DFT results

With PBE, we obtain for Mn4FeP3 (space group P6_322) (nonmagnetic calculation) a cell volume per atom of 10.8 Å3/atom.

Calculations on Sr2FeRhO6 (space group I4/m) with r2SCAN (remark: the magnetic order is undecided) yield a maximum magnetic moment on an individual atom of 3.69 μB, a μ0M of 0.66 T, an absolute spin polarisation at the Fermi level of 45 % and an E(lowest non-FM order) − E(FM) of 2 meV per magnetic atom.

Calculations on BeP2O6 (space group C2/m) with HSE06 yield a computed bandgap energy of 8.18 eV.

Calculations on DyBO3 (space group Ama2) with r²SCAN+rVV10 yield a modulus of rigidity (G) of 43 GPa and an elastic modulus (E) of 115 GPa.

Calculations on La2AuGe3 (space group P6/mmm) (no spin) with PBE yield a cell volume per atom of 24.0 Å3/atom.

Calculations on Cs4Au2O (space group Pmma) with r²SCAN+rVV10 yield a ρ of 5.94 g/cm3, an energy relative to competing phases of 95 meV per atom and a cohesive energy of the solid of 2.56 eV per atom.

Calculations on NaNi2S2 (space group P-3m1) with r2SCAN yield a maximum magnetic moment on an individual atom of 0.74 μB, a μ0M of 0.00 T, an absolute spin polarisation at the Fermi level of 0.0 % and an E(lowest non-FM order) − E(FM) of -8 meV per magnetic atom.

With r2SCAN, we obtain for ErPt2Au (space group P4/mmm) an O2 mass uptake (step 1) of 0.4 %.

With r2SCAN, we obtain for AcTaO4 (space group C2/c) an enthalpy of formation of -3.51 eV per atom.

With r²SCAN+rVV10, we obtain for LiTlSe2 (space group I-42d) a ρ of 5.73 g/cm3, an energy relative to competing phases of 0 meV per atom and a cohesive energy of the solid of 3.06 eV per atom.

With r²SCAN+rVV10, we obtain for 4H-SnS2 a cell volume per atom of 23.1 Å3/atom.

With r2SCAN, we obtain for YSc2ZrN4 (space group I4/mmm) a modulus of rigidity (G) of 162 GPa and an elastic modulus (E) of 387 GPa.

Calculations on BaGaSiH (space group P-3m1) with a fit to the RPA's screening (on r²SCAN's bands) yield a screening wavenumber of 1.20 Å⁻¹.

With r2SCAN, we obtain for Ra2MgTeO6 (space group Fm-3m) an enthalpy of formation of -2.41 eV per atom.

Calculations on Fe2AuF3 (space group C2) with r2SCAN yield a ρ of 5.50 g/cm3, an energy relative to competing phases of 418 meV per atom and a cohesive energy of the solid of 3.92 eV per atom.

With r2SCAN, we obtain for MgNi(CN)2 (space group R-3m) (remark: the magnetic order is undecided) a magnetic moment of 0.04 Bohr magnetons per atom.

With r2SCAN, we obtain for RbTaF6 (space group Fm-3m) a ρ of 3.00 g/cm3 and a cohesive energy of the solid of 5.24 eV per atom.

With r²SCAN+U, we obtain for Pb2NiPoO6 (space group C2/m) an enthalpy of formation of -1.08 eV per atom.

Calculations on LiCu3O4 (space group Pm-3n) (compare: mixture) with PBE against the same mixture yield an energy above the competing phase assemblage with the Perdew-Burke-Ernzerhof functional of 23 meV per atom.

Calculations on NaCu4Te3 (space group R3m) with r2SCAN yield an enthalpy of formation of -0.23 eV per atom.

With HSE06, we obtain for CsHg2Br5 (space group I4/mcm) a computed Eg (direct) of 2.96 eV.

Calculations on IrAu4Zn5 (space group Amm2) with r2SCAN yield a bulk modulus of 146 GPa.

Calculations on CsMgBi (space group P4/nmm) with HSE06 yield a computed bandgap energy of 1.03 eV.

Calculations on SrNiTeO6 (space group P312) (element: Ni) with PBEsol+U+V (U and V by linear response) yield a highest PBEsol+U+V on-site magnetic moment of 0.00 μB.

Calculations on Mn5Co2PtAs2 (space group P42/mmc) with r2SCAN yield a magnetic moment of 0.00 Bohr magnetons per atom.

With r2SCAN, we obtain for Nb5Rh3C (space group P6_3/mcm) a cell volume per atom of 15.3 Å3/atom.

Calculations on LiAgAl2S4 (space group I-4) with HSE06 yield a computed Eg (direct) of 4.18 eV.

With r²SCAN+rVV10, we obtain for MnTe (space group P21/m) a ρ of 5.17 g/cm3, an energy relative to competing phases of 43 meV per atom and a cohesive energy of the solid of 3.51 eV per atom. Measurements on MnTe (P63/mmc) find a cohesive energy of 585 kJ/mol (heats of formation). Measurements on MnTe (hexagonal, P63/mmc) find a density of 6 g/cm³ (298 K).

Calculations on CsGaBr3 (space group Fm-3m) with rev-vdW-DF2 yield a ρ of 4.43 g/cm3 and an energy relative to competing phases of 29 meV per atom.

With r2SCAN, we obtain for Rb2Mn5S6 (space group Cm) a ρ of 3.16 g/cm3, an energy relative to competing phases of 52 meV per atom and a cohesive energy of the solid of 3.92 eV per atom.

Calculations on BaPdS2 (space group Cmcm) with optB86b-vdW yield a computed bandgap energy of 0.13 eV.

Calculations on ilmenite-type ZnSiO3 (space group R-3) with r2SCAN yield a bulk modulus of 215 GPa. As measured, it has a bulk modulus of 216 GPa (ilmenite, static compression XRD).